According to r2SCAN, the B_Hf defect in monoclinic hafnium oxide (P2₁/c) (charge -1, C1 symmetry, local vibrational mode: the 3rd highest of 3, mostly of atoms other than the defect's B) (remark: its lab check passed, but had no case like this) has a mode frequency (harmonic) of 967 cm⁻¹ and a mode wavenumber in the harmonic approximation (defect B as B-10 rather than B-11) of 968 cm⁻¹.

At the rev-vdW-DF2 level, the band of the Si-O stretch of OH bonded to Si (mixed with the motion of the slab's own bonds; the higher in wavenumber of 2 such; 2 modes per cell) at the reacting site before the step O-H* + O-Hf(C5H5)(NMe2)2* → (O)2Hf(C5H5)(NMe2)* + HNMe2 (earlier: HfCp(NMe2)3 binds at O-H and loses NMe2 as HNMe2) on a-SiO₂ with 4.1 surface OH sites per nm² (slab model with a cell area of 1.5 nm²) (remark: such values missed their lab check in r2SCAN+rVV10; one small patch, and a learned potential made the glass) shows a harmonic vibrational frequency (intensity-weighted average) of 974 cm⁻¹.

At the RPBE at r²SCAN's lattice level, the (Ge_Si–Oᵢ) defect complex in silicon (charge 0, C1 but nearly Cs symmetry, local vibrational mode: the 2nd highest of 2, mostly of atoms other than the defect's O) shows a harmonic wavenumber for a supercell of 64 lattice sites with single-k-point sampling of 606 cm⁻¹.

According to RPBE at r²SCAN's lattice, the (Fe_Ga–Hᵢ) defect complex in gallium nitride (charge +1, C3v symmetry, local vibrational mode: the highest of 3, mainly a stretch of N-H) has a mode frequency (harmonic) of 3367 cm⁻¹.

According to RPBE at r²SCAN's lattice, the (C_O–N_O) defect complex in monoclinic gallium oxide (charge +3, at a 3-fold site of O, C1 symmetry, local vibrational mode: the highest of 2, shared by the defect's C and N) (remark: its lab check passed, but had no case like this; the structure may be metastable in r2SCAN) has a mode frequency (harmonic) of 1454 cm⁻¹.

At the r²SCAN+rVV10 level, the band of the O-H stretch of hydrogen-bonded OH bonded to two Al (the higher in wavenumber of 2 such; one mode per cell) at the reacting site after the step O-H* + Hf(OMe)4 → O-Hf(OMe)3* + MeOH on surface-hydroxylated α-Al₂O₃(0001) with bridge-bonded OH at an areal density of 15.3 nm⁻² (slab model with a cell area of 1.4 nm²) (remark: such values missed their lab check in r2SCAN+rVV10; the product may have lower forms) shows a harmonic normal-mode frequency of 3454 cm⁻¹ and a harmonic wavenumber with deuterium substituted for hydrogen of 2518 cm⁻¹.

At the PBEsol level, the band of the Si-Si stretch of SiH2 bonded to two Si (mixed with the motion of the slab's own bonds; Si-Si stretch of SiH2 bonded to Si; one mode per cell) at the reacting site after the step Si2H6(g) → Si2H5* + H* (at the two atoms of one dimer (bare Si and bare Si)) on clean Si0.75Ge0.25(001)-2×1 (slab model with a cell area of 2.4 nm²) (remark: the product may have lower forms) shows a harmonic normal-mode frequency of 447 cm⁻¹.

At the rev-vdW-DF2 level, the band of the C-H stretch of CH3 bonded to N (the 2nd highest in wavenumber of 3 such; 3 modes per cell) at the reacting site after the step N-H* + SiMe2(NMe2)2 → N-SiMe(NMe2)2* + CH4 on β-Si₃N₄(0001) with surface densities of 6.0 nm⁻² for NH₂ and 6.0 nm⁻² for NH (slab model with a cell area of 1.5 nm²) (remark: such values missed their lab check in r2SCAN+rVV10; the product may have lower forms) shows a harmonic vibrational frequency (intensity-weighted average) of 2884 cm⁻¹.

According to PBEsol, the band of the Ge-H stretch of GeH bonded to three Ge (one mode per cell) at the reacting site after the step GeH3* → GeH* + H2(g) (at two bonded surface atoms (Ge-GeH3 and Ge-H)) on otherwise H-terminated Ge(110) (slab model with a cell area of 1.4 nm²) (remark: the product may have lower forms) has a harmonic normal-mode frequency of 2002 cm⁻¹.

At the PBEsol at r²SCAN's lattice level, interstitial H next to interstitial O in HfZrO4 (Pc) (polar orthorhombic phase, Hf and Zr in alternate (001) planes, charge -3, C1 symmetry, local vibrational mode: the 3rd highest of 4) shows a harmonic wavenumber for a supercell of 96 lattice sites with single-k-point sampling of 974 cm⁻¹.

According to RPBE at r²SCAN's lattice, the (Ti_Si–Nᵢ) defect complex in 4H-silicon carbide (4H polytype, charge -1, Cs symmetry, local vibrational mode: the 3rd highest of 4, mostly of atoms other than the defect's N) has a mode frequency (harmonic) of 999 cm⁻¹.